Crystal & Symmetry & Case & Theory & Remark & Result \\
\hline
Mo$_{3}$Ti$_{2}$Si$_{3}$ & C2/c, no. 15 & - & DFT-r2SCAN & - & DOS within ~0.4 eV of E$_{F}$ 0.586 states/eV per atom \\
MgMnSn4 & Fmmm & - & DFT (LDA) & - & DOS within ~0.4 eV of E$_{F}$ 0.630 states/eV per atom; maximum local spin moment 2.407 μB \\
Zn$_{8}$Hg$_{2}$S$_{2}$Te$_{3}$Se$_{5}$ & C2, no. 5 & - & Stillinger-Weber (force field) & - & G$_{Hill}$ 28.96 GPa; E$_{Hill}$ 76.35 GPa; maximum phonon frequency at Γ (simulation cell) 416.6 cm^-1; E$_{mix}$ (ref. HgZn$_{4}$SSe$_{4}$ and HgZn$_{4}$STe$_{4}$, both I$\bar{4}$m2) 10.02 meV/atom; ν (Hill average) 0.318; polycrystalline longitudinal sound velocity 4.292 km/s \\
calcium metavanadate (CaV$_{2}$O$_{6}$) & C2/m, no. 12 & In replacing vanadium (In$_{V}$), site fraction 1/6 & DFT-PBEsol & - & maximum local spin moment 0.793 μB \\
NiZnLaGe$_{2}$(1 0 0) surface & I$\bar{4}$m2, no. 119 & 6.2 Å thick & DFT-r2SCAN & - & work function Φ 4.0 eV \\
KCsSiH$_{6}$ & F$\bar{4}$3m, no. 216 & neutral H self-interstitial (H$_{i}$), 72 atoms/cell & DFT-PBEsol & doubtful: the moment doesn't fit the electron count, so bands are partly filled on this k-mesh & net spin magnetic moment per cell 0.750 μB; maximum local spin moment 0.032 μB \\
YScPd & P31m & In substituting for Sc, 1 in 9 & DFT-HSE06 & - & DOS within ~0.4 eV of E$_{F}$ 0.726 states/eV per atom \\
CdLi$_{2}$SiS$_{3}$Te & Cm, no. 8 & - & DFT-HSE06 & - & calculated VBM–CBM gap 2.7 eV \\
Al$_{2}$Y$_{4}$La(11$\bar{2}$0) surface & R$\bar{3}$m, no. 166 & 8.0 Å thick & DFT-r2SCAN & - & work function Φ 3.4 eV \\
V$_{2}$RbCsN$_{4}$ & F$\bar{4}$3m, no. 216 & - & vdW-DF-cx & - & G$_{Hill}$ 41.45 GPa; E$_{Hill}$ 110.7 GPa; maximum phonon frequency at Γ (simulation cell) 1056 cm^-1; ν (Hill average) 0.335; polycrystalline longitudinal sound velocity 6.173 km/s; speed of sound (shear waves, polycrystal) 3.076 km/s \\
ZnCu$_{2}$Au & P4/mmm, no. 123 & In replacing Zn (In$_{Zn}$), site fraction 1/8 & DFT-r2SCAN & - & DOS within ~0.4 eV of E$_{F}$ 0.292 states/eV per atom \\
AuAgS$_{2}$ & P2$_{1}$/c, no. 14 & neutral S-site vacancy (V$_{S}$) (site 1 of 2), 32-atom cell, μ$_{i}$ = μ$_{i}$(pure element) & DFT-PBEsol & - & defect formation energy 1.7 eV \\
Hg$_{3}$CdSe$_{2}$Te$_{2}$(11$\bar{2}$0) surface & R3m, no. 160 & 4.5 Å thick & HSE12 & doubtful: it includes the strain energy of another functional's geometry & surface energy per unit area 0.1 J/m² \\
K3CrH6 & Fm-3m & (110) surface, 5.9 Å film & DFT-PBEsol & - & maximum local spin moment 2.215 μB \\
AgSbSe$_{3}$ & C2/m, no. 12 & neutral Se on the Ag site (Se$_{Ag}$), 30 atoms/cell & vdW-DF2 & - & DOS within ~0.4 eV of E$_{F}$ 0.442 states/eV per atom \\
Nb$_{5}$SeO & Cmmm, no. 65 & - & r²SCAN+rVV10 & - & calculated VBM–CBM gap 0.0 eV \\